Crystal & Theory & Strongest infrared line [cm-1] & Strongest infrared line's intensity [km/mol] & Total infrared intensity [km/mol] & Highest polar longitudinal frequency [cm-1] \\
\hline
stannite-type Cu2CoSiS4 & r²SCAN and PBEsol+U & 474 & 1273 & 2233 & 503 \\